Simulation summary

formula; symmetry; case; theory; remark; result
wurtzite-type AlN with beryllium substituted on 25% and titanium on 25% of the cation sites; -; stress-free, one quasi-random Al24Be12Ti12N48 cell; r2SCAN; linear only in small strains; stiffened longitudinal acoustic velocity along c 8.08 km s⁻¹
ZrN; Fm-3m; isolated 0.4 nm thick (111) slab, 3 atomic layers, both faces Zr-terminated; RPBE on rescaled r²SCAN geometries; not checked against measurements; "energy per atom relative to the bulk crystal at 0 K (excess atoms referenced to Zr metal) 0.611 eV per atom; surface energy per nominal area at 0 K (excess atoms referenced to Zr metal) 1.59 J/m2"
a-InGaZnO4 (low density, 4.75 g/cc); -; "O atom (bonded to 2 Ga and 1 Zn; 2.82 Å from the defect) (the lower in coupling of 2 such) at an O vacancy (charge 0; the missing O was bonded to 1 In, 1 Ga and 1 Zn; nearest metals Ga at 1.5 Å, In at 1.9 Å, Zn at 2.2 Å, Ga at 3.3 Å and Ga at 3.4 Å)"; r2SCAN; "such values missed their lab check; a learned potential made the glass"; "¹⁷O QCC (C_Q) -4.13 MHz; EFG asymmetry parameter η 0.81"
RuTi; Pm-3m; one H atom captured by the Ti monovacancy, H next to 2 Ru and 2 Ti; r²SCAN+rVV10 on rescaled r²SCAN geometries; "not checked against measurements; it has a very soft mode at the vacancy, so its vibrations are rough"; zero-point-corrected vacancy binding energy E_bind of interstitial H (ZPE from r2SCAN, positive when binding is favorable) 1.04 eV
CsCl-type LaIn; Pm-3m; r2SCAN structure; r2SCAN; the lattice has imaginary phonons at 295 K in one or more functionals; ρ₀λ product (constant mean free path approximation) 32.3 ×10⁻¹⁶ Ω m²
MoPt2-type VNi2; -; -; PBEsol; not checked against measurements; "areal ballistic conductance for transport normal to the (111) plane 1.35 ×10¹⁵ S/m²; ⟨G/A⟩ in the ballistic limit, averaged over all plane normals 1.12 ×10¹⁵ S/m²"
SiC; P6_3mc; Si vacancy at the Si-core 90° Shockley partial in the basal plane, 4H polytype, Burgers vector 1/3⟨1-100⟩, line along ⟨11-20⟩, glide plane (0001), core structure: glide set, with the double-period reconstruction, one defect per 12.3 Å of line; r2SCAN; "not checked against measurements; a neighbour fills the vacancy at the core or in the bulk"; "core-site defect level (+2/+1) above bulk Ev 0.78 eV; core-site defect level (+1/0) above bulk Ev 1.20 eV; core-site defect level (0/-1) above bulk Ev 1.56 eV; core-site defect level (-1/-2) above bulk Ev 2.07 eV; +2/+1 charge-state transition energy in the bulk crystal, away from the dislocation, referenced to the bulk valence band edge 0.93 eV; +1/-1 charge-state transition energy in the bulk crystal, away from the dislocation, referenced to the bulk valence band edge 1.42 eV"
α-cristobalite SiO2(101) surface with 4.9 single silanol groups per nm²; -; "C atom (in C9H27N3Sn; bonded to H, 2 C and Sn) of reacted Sn(iPr)(NMe2)3 (turned into C9H27N3Sn (with H2 from the slab, on O)), coverage 0.61 per nm²"; PBEsol ΔSCF on r²SCAN+rVV10 geometries; "its lab check passed, but had no case like this; other products may be lower"; BE(C 1s) relative to E_vac of the surface prior to adsorption (single-line experimental calibration) 290.51 eV
SrMg; Pm-3m; -; PBEsol + Boltzmann transport with electron-phonon scattering; the same calculation in r2SCAN missed its lab check on Hall coefficients for a constant mean free path; "weak-field ordinary Hall coefficient at 295 K 3.03 ×10⁻¹⁰ m³/C; μ_Hall (T = 295 K, e-ph scattering only) 14 cm2/V·s"
amorphous Si2N2O; -; reaction Si-O + H2 → Si-H + H-O of one molecule with one Si-O bond, at one 1.63 Å bond picked for a low transition state, with the attacked Si bonded to 3 O and 1 N, and the leaving O to 2 Si at an angle of 120° to the bond; transition-state theory on r²SCAN+rVV10; "not checked against measurements; a learned potential made the glass; may be several orders of magnitude too high; the attacked bond doesn't fully break; no tunnelling or back reaction"; "lg k at 25 °C (rate constant k in s⁻¹, reactant molecule already beside the bond) -16.9; reaction rate per bond at 25 °C in equilibrium with a gas reservoir at 1 bar (log10 of the value in s⁻¹) -20.8"
one O2 molecule on free-standing graphene with a six-atom hole (one ring) whose 6 rim atoms are replaced by O; -; in its physisorption well on the way out; rev-vdW-DF2 on r²SCAN+rVV10 geometries; -; net spin magnetisation 2 Bohr magnetons
initially bare Pt(111), after adsorbing 7.5 Br per nm²; -; reaction HBr(g) → Br(surface) + 1/2 H2(g), 0.80 nm² cell; rev-vdW-DF2//r²SCAN+rVV10; "r2SCAN+rVV10 missed its lab check; a rebuilt layer, which a real surface needn't reach; r2SCAN+rVV10's magnetism here may be an artefact"; average reaction energy from zero to this coverage -0.80 eV
adsorbed CH3 on Ir(111) with preadsorbed I at 5.8 atoms/nm²; -; 1.03 nm² cell; rev-vdW-DF2; this method missed its lab check on clean surfaces; "binding energy to the surface (negative if bound) -2.15 eV; E_ads − E_ads(clean surface), positive if weaker 0.07 eV"
θ-TaN(0001), with a full layer of NH in the places of the next N; -; "Cl atom (in Cl3Hf; bonded to Hf; accepting an H bond from N; one of 3 alike) of the adsorbed product of the step N-H* + HfCl4 → N-HfCl3* + HCl, coverage 1.12 per nm²"; RPBE ΔSCF on r²SCAN+rVV10 geometries; "not checked against measurements; an idealized termination; the slab is probably too thin, so it may be 0.4 eV off; the product may have lower forms"; Cl 2p3/2 XPS chemical shift referenced to Cl bonded to Hf in the free HfCl4 molecule after addition of the adsorbate-free surface's work function -5.21 eV
formation of the CrCl⁺/Cl⁻ ion pair in electron collisions with free CrCl2 molecules; -; -; ωB97M-V//ωB97X-D3(BJ); not checked against measurements; Eth (thermochemical, 0 K) 8.42 eV
amorphous HfO2 after F-for-OH substitution at 0.8 nm⁻², from an initial OH coverage of 6.7 nm⁻²; -; 1.20 nm² cell; r²SCAN+rVV10; one patch of a glass that a learned potential made; ΔE_vac vs. the unmodified surface (referenced to the potential deep in the slab) 0.29 eV